{"compound": "amorphous InGaZnO4 with a low mass density of 5.24 g cm⁻³", "system": "Zn atom (bonded to 3 O; to 4 O without the defect; 2.53 Å from the defect) at an O vacancy holding one H (charge -1; as H on metal; the missing O was bonded to 1 In and 2 Zn; nearest metals In at 1.7 Å, Zn at 1.8 Å, Zn at 1.9 Å, Zn at 2.5 Å and Zn at 3.2 Å)", "method": "r2SCAN meta-GGA", "remark": "such values missed their lab check; a learned potential made the glass; metals trap two of the electrons, and in HSE06 such forms are almost never as stable as charge +1", "⁶⁷Zn quadrupolar coupling constant C_Q [MHz]": 50.2, "ηQ": 0.53}